When a (010)-oriented GaAl2As3 surface in Cmc21, orthorhombic (10.4 Å thick film) is calculated with HLE17, the electron affinity is 4.54 eV.

When a (100)-oriented AlB5N6 surface in C2, monoclinic (11.9 Å thick film) is calculated with hybrid DFT (HSE06), the electron affinity is 4.26 eV.

We ran hybrid DFT (HSE06) on a (11-20)-oriented RuTlF6 surface in R-3m, rhombohedral (11.5 Å thick film) and found that its electron affinity is 6.79 eV.

We ran DFT (PBEsol) on the (10-10) surface of Sn2GeSi in P-3m1 (3.7 Å film, hydrogen-capped) and found that its electron affinity is 3.91 eV.

We ran DFT (PBEsol) on a neutral yttrium antisite on the indium site (Y_In) in a sheet of YInI6 (32-atom supercell) and found that its electron affinity is 4.58 eV.

When a sheet of Pt2STe3 is calculated with DFT (PBEsol), the electron affinity is 4.30 eV.

When the (11-20) surface of KYO2 in P63/mmc (6.9 Å film) is calculated with N12-SX, the electron affinity is 0.95 eV.

When a (11-20)-oriented Rb2K2BeAs2 surface in R-3m, rhombohedral (14.2 Å thick film) is calculated with rVV10, the electron affinity is 2.70 eV.

When a (010)-oriented Sc3InGaN5 surface in Imm2, orthorhombic (4.5 Å thick film) is calculated with DFT (PBEsol), the electron affinity is 2.97 eV.

We ran PBEsol+D3 on a sheet of Cd2SnBr6 in C2/m, monoclinic (2L) and found that its electron affinity is 4.18 eV.

We ran mBEEF on a (11-20)-oriented RbHgBiBr6 surface in P312, trigonal (3.7 Å thick film) and found that its electron affinity is 3.77 eV.

We ran DFT (PBEsol) on a (100)-oriented RbAgO2 surface in C2/c, monoclinic (9.8 Å thick film) and found that its electron affinity is 4.70 eV.

When a (100)-oriented Pb4CdS3Se2 surface in I4mm, tetragonal (8.4 Å thick film) is calculated with DFT (PBEsol), the electron affinity is 3.59 eV.

We ran DFT (PBEsol) on a (110)-oriented Cs4CrTe4 surface in I-42m, tetragonal (21.2 Å thick film) and found that its electron affinity is 3.00 eV.

When a (11-20)-oriented CdHgS2 surface in P3m1, trigonal (4.1 Å thick film) is calculated with DFT (r2SCAN), the electron affinity is 3.84 eV.

We ran DFT (r2SCAN) on a (110)-oriented InGaBi2 surface in I-42d, tetragonal (9.2 Å thick film) and found that its electron affinity is 3.87 eV.

When the (11-20) surface of Mg2CdZnO4 in P3m1 (8.3 Å film) is calculated with hybrid DFT (HSE06), the electron affinity is 3.45 eV.

We ran r²SCAN+rVV10 on a (010)-oriented β-NaGaO2 surface (3.6 Å thick film) and found that its electron affinity is 2.92 eV.

We ran hybrid DFT (HSE06) on a neutral vacant bromine site (Va_Br) in a sheet of BiSeBr (36-atom supercell) (remark: doubtful) and found that its electron affinity is 4.85 eV.

When a (100)-oriented Hg2Zn3S2Te3 surface in Imm2, orthorhombic (8.4 Å thick film) is calculated with TASK, the electron affinity is 3.87 eV.

We ran r²SCAN+D3(BJ) on chlorine at the sulfur position (Cl_S) (site 1 of 2) in a sheet of TiS2I2 (sublattice concentration 1/12) (remark: doubtful) and found that its electron affinity is 5.22 eV.

We ran TASK on a (010) film of In5P4Sb (~11 Å thick ({110} of the parent cubic lattice)) and found that its electron affinity is 3.56 eV.

We ran hybrid DFT (HSE06) on a (001)-oriented scheelite GdNbO4 surface (8.3 Å thick film) and found that its electron affinity is 2.94 eV.

We ran DFT (r2SCAN) on tellurium at the sulfur position (Te_S) (site 2 of 2) in a sheet of HfS2Br2 (sublattice concentration 1/12) and found that its electron affinity is 4.23 eV.